Compound  Space group  Case  Functional  Remark  Highest zone-center phonon [cm-1]
Hf$_{2}$PtNiGe$_{2}$  P$\bar{4}$m2  -  r²SCAN  without LO-TO splitting  240
CoTe$_{5}$  P2/m  at 2 GPa  LDA  without LO-TO splitting  246
HfTaWMo  Pmmm  on the lattice of TiTaWMo  HSE  without LO-TO splitting  232
KGaTe2  I4/mcm  -  BEEF-vdW  without LO-TO splitting  203